Calculated properties

Formula; Space group; Case; Functional; Result
orthorhombic Ru5Si; Cmmm, No. 65; -; r2SCAN meta-GGA; density of states within about 0.2 eV of the Fermi level 0.984 states/eV per atom
monoclinic RuHCl6; C2/m, No. 12; at a pressure of 2 GPa; r2SCAN0; net magnetic moment 0.00 μB per atom